Calculated properties

DFT-HSE06 run on CsK2LiCl4 (Cmmm) (remark: doubtful: the cell and its end members may not have kept one structure) finished: energy of mixing ΔE_mix (reference states: CsK₃Cl₄ and CsLi₃Cl₄, both in space group Cmmm) = -1.476 meV atom⁻¹